CsCl-type CaHg by r2SCAN => K0 42 GPa